First-principles data

Task: estimate the DFT-PBEsol result for ZrGeO4 (Cmmm) (+3% uniaxial strain along [100], other dimensions held).
Answer: lowest optical phonon at the zone centre (negative if imaginary) 145.7 cm⁻¹

Q: What does PET-OMat-S (machine-learned potential) give for a two-dimensional structure of Pt2OTe?
A: The lowest optical phonon at the zone centre (negative if imaginary) is -160.3 cm⁻¹.

Task: estimate the SevenNet-0 (machine-learned potential) result for Ti2MnOs (Fm-3m) (at 1.5 GPa).
Answer: lowest optical phonon at the zone centre (negative if imaginary) 107.2 cm⁻¹

Task: estimate the SevenNet-l3i5 (machine-learned potential) result for K2BiNbO6 (#225).
Answer: lowest optical phonon at the zone centre (negative if imaginary) 46.90 cm⁻¹